Computed values

[the learned potential PET-MAD (on structures that it relaxed and DFT didn't)] CsTi2Bi2H [P4/mmm], ion: H, by: vacancy: hydrogen vacancy migration energy E_m (machine-learning interatomic potential) = 1.85 eV